Relaxed structures from a DFT study of ZnO (P63mc); wurtzite structure, in uniaxial strain normal to (10-10)

They can include metastable forms, forms that only their symmetry keeps from distorting, and reference structures, such as a clean host or a free molecule. Many lattices were held, and may come from another functional.

The crystal (ZnO), relaxed in r2SCAN with its uniaxial tensile strain held at 1.2% and no other strain:
{"group": "Cmc2_1", "cell": {"a": 3.24, "b": 5.679, "c": 5.217}, "sites": [["O", "4a", 0, 0.1654, 0.1208], ["Zn", "4a", 0, 0.166, 0.5022]]}

The crystal (ZnO), relaxed in r2SCAN with its uniaxial tensile strain held at 3% and no other strain:
{"group": "Cmc2_1", "cell": {"a": 3.24, "b": 5.78, "c": 5.217}, "sites": [["O", "4a", 0, 0.1637, 0.1198], ["Zn", "4a", 0, 0.165, 0.5032]]}

The crystal (ZnO), relaxed in r2SCAN with its uniaxial tensile strain held at 6% and no other strain:
{"group": "Cmc2_1", "cell": {"a": 3.24, "b": 5.949, "c": 5.217}, "sites": [["O", "4a", 0, 0.161, 0.1182], ["Zn", "4a", 0, 0.1638, 0.5048]]}

The crystal (ZnO), relaxed in r2SCAN with its uniaxial tensile strain held at 9% and no other strain:
{"group": "Cmc2_1", "cell": {"a": 3.24, "b": 6.117, "c": 5.217}, "sites": [["O", "4a", 0, 0.1594, 0.1172], ["Zn", "4a", 0, 0.163, 0.5058]]}

The crystal (ZnO), relaxed in r2SCAN with its uniaxial tensile strain held at 12% and no other strain:
{"group": "Cmc2_1", "cell": {"a": 3.24, "b": 6.285, "c": 5.217}, "sites": [["O", "4a", 0, 0.3418, 0.6166], ["Zn", "4a", 0, 0.3368, 0.0064]]}

The crystal (ZnO), relaxed in r2SCAN with its uniaxial tensile strain held at 15% and no other strain:
{"group": "Cmc2_1", "cell": {"a": 3.24, "b": 6.454, "c": 5.217}, "sites": [["O", "4a", 0, 0.1579, 0.1172], ["Zn", "4a", 0, 0.1658, 0.5058]]}

The crystal (ZnO), relaxed in r2SCAN with its uniaxial tensile strain held at 18% and no other strain:
{"group": "Cmc2_1", "cell": {"a": 3.24, "b": 6.622, "c": 5.217}, "sites": [["O", "4a", 0, 0.1608, 0.1189], ["Zn", "4a", 0, 0.1731, 0.5041]]}

The crystal (ZnO), relaxed in r2SCAN with its uniaxial tensile strain held at 21% and no other strain:
{"group": "Cmc2_1", "cell": {"a": 3.24, "b": 6.79, "c": 5.217}, "sites": [["O", "4a", 0, 0.1697, 0.1281], ["Zn", "4a", 0, 0.2096, 0.4949]]}

The crystal (ZnO), relaxed in r2SCAN with its uniaxial tensile strain held at 16.5% and no other strain:
{"group": "Cmc2_1", "cell": {"a": 3.24, "b": 6.538, "c": 5.217}, "sites": [["O", "4a", 0, 0.1585, 0.1178], ["Zn", "4a", 0, 0.169, 0.5052]]}

The crystal (ZnO), relaxed in PBEsol with its uniaxial tensile strain held at 1.2% and no other strain:
{"group": "Cmc2_1", "cell": {"a": 3.231, "b": 5.664, "c": 5.217}, "sites": [["O", "4a", 0, 0.1652, 0.1213], ["Zn", "4a", 0, 0.1661, 0.5017]]}

The crystal (ZnO), relaxed in PBEsol with its uniaxial tensile strain held at 3% and no other strain:
{"group": "Cmc2_1", "cell": {"a": 3.231, "b": 5.765, "c": 5.217}, "sites": [["O", "4a", 0, 0.1636, 0.1202], ["Zn", "4a", 0, 0.1651, 0.5028]]}

The crystal (ZnO), relaxed in PBEsol with its uniaxial tensile strain held at 6% and no other strain:
{"group": "Cmc2_1", "cell": {"a": 3.231, "b": 5.932, "c": 5.217}, "sites": [["O", "4a", 0, 0.1613, 0.1186], ["Zn", "4a", 0, 0.1637, 0.5044]]}

The crystal (ZnO), relaxed in PBEsol with its uniaxial tensile strain held at 9% and no other strain:
{"group": "Cmc2_1", "cell": {"a": 3.231, "b": 6.1, "c": 5.217}, "sites": [["O", "4a", 0, 0.1587, 0.1176], ["Zn", "4a", 0, 0.1638, 0.5054]]}

The crystal (ZnO), relaxed in PBEsol with its uniaxial tensile strain held at 12% and no other strain:
{"group": "Cmc2_1", "cell": {"a": 3.231, "b": 6.268, "c": 5.217}, "sites": [["O", "4a", 0, 0.1573, 0.1171], ["Zn", "4a", 0, 0.1642, 0.5059]]}

The crystal (ZnO), relaxed in PBEsol with its uniaxial tensile strain held at 15% and no other strain:
{"group": "Cmc2_1", "cell": {"a": 3.231, "b": 6.436, "c": 5.217}, "sites": [["O", "4a", 0, 0.1575, 0.1177], ["Zn", "4a", 0, 0.1663, 0.5053]]}

The crystal (ZnO), relaxed in PBEsol with its uniaxial tensile strain held at 18% and no other strain:
{"group": "Cmc2_1", "cell": {"a": 3.231, "b": 6.604, "c": 5.217}, "sites": [["O", "4a", 0, 0.1601, 0.12], ["Zn", "4a", 0, 0.176, 0.503]]}

The crystal (ZnO), relaxed in PBEsol with its uniaxial tensile strain held at 21% and no other strain:
{"group": "Cmc2_1", "cell": {"a": 3.231, "b": 6.772, "c": 5.217}, "sites": [["O", "4a", 0, 0.168, 0.1316], ["Zn", "4a", 0, 0.2223, 0.4914]]}

The crystal (ZnO), relaxed in PBEsol with its uniaxial tensile strain held at 16.38% and no other strain:
{"group": "Cmc2_1", "cell": {"a": 3.231, "b": 6.513, "c": 5.217}, "sites": [["O", "4a", 0, 0.158, 0.1181], ["Zn", "4a", 0, 0.1695, 0.5049]]}

The crystal (ZnO), relaxed in RPBE with its uniaxial tensile strain held at 1.2% and no other strain:
{"group": "Cmc2_1", "cell": {"a": 3.32, "b": 5.819, "c": 5.356}, "sites": [["O", "4a", 0, 0.1653, 0.1212], ["Zn", "4a", 0, 0.1663, 0.5018]]}

The crystal (ZnO), relaxed in RPBE with its uniaxial tensile strain held at 3% and no other strain:
{"group": "Cmc2_1", "cell": {"a": 3.32, "b": 5.922, "c": 5.356}, "sites": [["O", "4a", 0, 0.1637, 0.1203], ["Zn", "4a", 0, 0.1654, 0.5027]]}

The crystal (ZnO), relaxed in RPBE with its uniaxial tensile strain held at 6% and no other strain:
{"group": "Cmc2_1", "cell": {"a": 3.32, "b": 6.095, "c": 5.356}, "sites": [["O", "4a", 0, 0.1613, 0.1191], ["Zn", "4a", 0, 0.1649, 0.5039]]}

The crystal (ZnO), relaxed in RPBE with its uniaxial tensile strain held at 9% and no other strain:
{"group": "Cmc2_1", "cell": {"a": 3.32, "b": 6.267, "c": 5.356}, "sites": [["O", "4a", 0, 0.1597, 0.1184], ["Zn", "4a", 0, 0.1649, 0.5046]]}

The crystal (ZnO), relaxed in RPBE with its uniaxial tensile strain held at 12% and no other strain:
{"group": "Cmc2_1", "cell": {"a": 3.32, "b": 6.44, "c": 5.356}, "sites": [["O", "4a", 0, 0.1591, 0.119], ["Zn", "4a", 0, 0.1673, 0.504]]}

The crystal (ZnO), relaxed in RPBE with its uniaxial tensile strain held at 15% and no other strain:
{"group": "Cmc2_1", "cell": {"a": 3.32, "b": 6.612, "c": 5.356}, "sites": [["O", "4a", 0, 0.1619, 0.1214], ["Zn", "4a", 0, 0.1777, 0.5016]]}

The crystal (ZnO), relaxed in RPBE with its uniaxial tensile strain held at 13.5% and no other strain:
{"group": "Cmc2_1", "cell": {"a": 3.32, "b": 6.526, "c": 5.356}, "sites": [["O", "4a", 0, 0.1597, 0.1196], ["Zn", "4a", 0, 0.1707, 0.5034]]}

The crystal (ZnO), relaxed in RPBE with its uniaxial tensile strain held at 14.62% and no other strain:
{"group": "Cmc2_1", "cell": {"a": 3.32, "b": 6.591, "c": 5.356}, "sites": [["O", "4a", 0, 0.161, 0.1205], ["Zn", "4a", 0, 0.1747, 0.5025]]}

The crystal (ZnO), relaxed in RPBE with its uniaxial tensile strain held at 14.25% and no other strain:
{"group": "Cmc2_1", "cell": {"a": 3.32, "b": 6.569, "c": 5.356}, "sites": [["O", "4a", 0, 0.1605, 0.12], ["Zn", "4a", 0, 0.1734, 0.503]]}
